First-principles data

Q: What does VASP (PBEsol with hybrid band edges) give for Cu2O doped to 10^15 cm⁻³ with sodium and grown at 780 °C with the anion chemical potential a fraction 0.95 of the way from the anion-poor to the anion-rich limit?
A: The log10(compensating charge concentration [cm^-3]) is 18.91.